DFT results

PET-MAD-S 1.6 (machine-learned potential) predicts that a neutral Va_Al center (next to 8 Al, 2 Nb and 2 Ta) in ordered Ta0.5Nb0.5Al3 (C2/m) (24-atom cell, chemical potentials of the pure elements) has a formation energy of 2.0 eV.
Stillinger-Weber (force field) predicts that ordered Cd0.25Zn0.75S(010) (Amm2) (film thickness 4.7 Å) has a surface energy of 1.2 J m-2.
LDA predicts that a Ga_Tl center in TlPb (R-3m) (25% Ga substitution) has a cell length a of 3.407 Å, a unit-cell edge length c of 16.31 Å, a doped-site bond distance d_avg, averaged over the 12 nearest neighbours of 3.382 Å and a relative variation of the volume per atom of -3.138 %.
HSE06@PBE gives t-HfO2(100) (film thickness 9.0 Å) a computed energy band gap of 4.8 eV. Experiment gives bulk HfO2 (phase not stated) a band gap of 5.8 eV (approximate value).
PBE gives a neutral Te_Se center (next to 1 Hf and 2 Pt) in a sheet of HfPtSe2Te2 (36 atoms/cell) a density of states within about 0.4 eV of the Fermi energy of 0.241 states/eV per atom.
PBEsol predicts that Ti2Nb2Co3Ru (Fmmm) has a mean atomic volume of 14 A^3/atom.
revPBE predicts that CuPt-ordered Ga0.5Al0.5As has a computed energy band gap of 0.9 eV.
rev-vdW-DF2 gives TaNbN(11-20) (P3m1) (film thickness 7.7 Å) (remark: doubtful: it includes the strain energy of another functional's geometry) a surface energy of 3.0 J m-2.
PBE gives a nanosheet of Sn2H (outermost H replaced by Cl) (remark: doubtful) a workfunction of 6.3 eV.
MACE-MPA-0 (machine-learned potential) predicts that Hf4N3(100) (I4/mmm) (film thickness 11.2 Å) has a surface energy of 1.6 J m-2.
MACE-MPA-0 (machine-learned potential) gives a neutral Va_O center (site 2 of 3) in ordered Hf0.25Ti0.75O2 (C222) (36-atom cell, chemical potentials of the pure elements) a formation energy of 4.9 eV.
LDA predicts that a Pb_In center in wurtzite InP (on 1 of 18 sublattice sites) (remark: doubtful) has a ΔE_sub of 1.4 eV.
PBE gives a (110)-oriented film of PtCdPb (about 9 Å thick, with silver in place of the outermost cadmium) (remark: doubtful) a density of states within about 0.2 eV of the Fermi energy of 0.481 states/eV per atom.
PET-OMat-S (machine-learned potential) gives a neutral Ni_i center in CoNi3Si8 (Pm-3m) (24-atom cell, chemical potentials of the pure elements) a formation energy of 0.4 eV.
MACE-MPA-0+D3(BJ) (machine-learned potential) predicts that In3Ga3As2Sb4 (Cm) has a mean atomic volume of 30 A^3/atom.
PBEsol+D3(BJ) gives LiAg2Cd(110) (Fm-3m) (film thickness 4.6 Å) a workfunction of 3.8 eV.
LDA predicts that a nanosheet of HfSe2 has an EA of 5.9 eV.
PBEsol predicts that the (001) surface of ZrSi2 (Cmcm) (5.5 Å film) has a mean nearest-neighbour distance of 2.528 Å, a slab thickness d between the centres of the outermost atoms of 3.809 Å and a shortest interatomic distance of 2.374 Å.
LDA gives ordered ZnS0.6Se0.4(11-20) (R3m) (film thickness 3.8 Å) a computed minimum direct band gap of 2.704 eV.
r2SCAN+SOC gives TaRe(100) (Cmmm) (film thickness 9.4 Å) (remark: doubtful: it includes the strain energy of another functional's geometry) a surface energy of 3.8 J m-2.
LAK predicts that the (001) surface of ZnSn2O5 (Cmcm) (10.4 Å film) has an EA of 5.7 eV.
revPBE predicts that a (111)-oriented film of HfIr3 (about 9 Å thick, with vanadium in place of the outermost hafnium) has a workfunction of 4.6 eV.
r2SCAN+D3(BJ) predicts that a nanosheet of 1T-TiSe2 (thickness 1 layer) has a ΔHf of -1.2 eV/atom.
PBE gives InAuSb2(11-20) (R3m) (film thickness 6.8 Å) a computed minimum direct band gap of 0.397 eV.